CH3CH2OH(ads) → CH3CH2O(ads) + H(ads) on Ru(0001) with 1.3 nm⁻² of preadsorbed hexafluoroacetylacetonate, 1.59 nm² cell, hfac: hexafluoroacetylacetonate by harmonic transition-state theory on RPBE//rev-vdW-DF2 (remark: the barrier may be too high, as the path starts above the reactants' lowest state) => log10 of the forward rate constant in s⁻¹ (200 °C) 2.2, log10 of the forward rate constant in s⁻¹ (300 °C) 4.1, log10 of the forward rate constant in s⁻¹ (400 °C) 5.5, log10 of the backward rate constant in s⁻¹ (300 °C, per site at unit coverages) -0.5
amorphous In-Ga oxide (In:Ga = 1:2), O atom (bonded to 2 In and 1 Ga; 2.55 Å from the defect) at an O vacancy holding two H (charge 0; as two H on metals; the missing O was bonded to 1 In and 2 Ga; nearest metals Ga at 2.0 Å, Ga at 2.2 Å, In at 2.3 Å, Ga at 2.8 Å and Ga at 3.5 Å) by LAK on r2SCAN geometries (remark: such values missed their lab check; a learned potential made the glass) => quadrupole coupling C_Q of ¹⁷O 4.43 MHz
Ga vacancy near the SiO2 interface on both polar faces of Al0.25Ga0.75N, 3.9 Å into the Al0.25Ga0.75N from interface 2, the N face, (000-1), of Al0.25Ga0.75N against SiO2, at a site bonded to 4 N, Fermi level at the VBM of Al0.25Ga0.75N, against α-Ga by HISS (remark: one site in one model; the defect moves or rebonds away from this site; a hybrid's energy for a metal is a doubtful reference; not checked against measurements) => formation energy (charge +2) 4.69 eV
bare silicon (100) surface with p(2×2) buckled dimers, reaction TaCl5 → TaCl4* + Cl* (dissociative adsorption), cell area 1.18 nm² by HSE06-D3(BJ)//r2SCAN+rVV10 (remark: its k-points omit Γ, so the gap may be too wide) => calculated gap of the thin slab with its surface states (before the step) 0.80 eV, highest occupied level of the slab (before the step, relative to vacuum) -5.50 eV, lowest unoccupied level of the slab (before the step, relative to vacuum) -4.70 eV
hydroxylated monoclinic HfO2(-111), with 2.3 terminal OH and 2.3 bridging OH per nm², band of the symmetric C-H stretch of CH2 bonded to C and Si (one mode per cell) at the reacting site after the step O-H* + Si(nPr)Cl3 → O-Si(nPr)Cl2* + HCl, 1.3 nm² cell by GGA-PBEsol (remark: the product may have lower forms) => mean length of the stretching bonds 1.108 Å
PZT 50/50 (R3m, No. 160), interstitial Cr atom by HSE06 hybrid DFT (remark: a lower state may be missing; this method missed its lab check on levels) => zero phonon line (hole capture at charge +2) 1.96 eV, relaxation energy (hole capture at charge +2) 0.69 eV, mean phonon energy (hole capture at charge +2) 55 meV, classical barrier to nonradiative capture (hole capture at charge +2) 0.58 eV, emission peak if radiative (hole capture at charge +2) 1.27 eV, emission width at 300 K (hole capture at charge +2) 0.52 eV
splitting of CH3NC(CH2)NCH3* into CH3NCNCH3* and CH2* on the silicon-terminated (111) face of CoSi2 already carrying 5.4 adsorbed chlorine atoms per square nanometer, supercell area of 1.12 nm² by optB88-vdW//rev-vdW-DF2 (remark: not checked against measurements; the surface itself rearranges; the layer rearranges into a lower form than its reference; the layer has a lower arrangement that the search missed) => reaction energy (each species adsorbed separately) -0.03 eV
rearranged form of bare monoclinic ZrO2(001), after adsorbing 2.8 HBr per nm², reaction HBr(g) → HBr(surface, split or whole), 1.07 nm² cell by r2SCAN+rVV10 (remark: not checked against measurements; a rebuilt layer, which a real surface needn't reach) => mean reaction energy (from zero up to this coverage) -2.19 eV, mean reaction energy (from 0.9 per nm² up to this coverage) -1.84 eV